First-principles data

cubic TiBe (space group Pm3̄m) by RPA on RPBE's orbitals, for r²SCAN's lowest face → surface energy by the RPA 2.70 J/m²
NaCl-type thorium monoantimonide by RPA on RPBE's orbitals, for r²SCAN+rVV10's lowest face → surface energy by the RPA 0.78 J/m²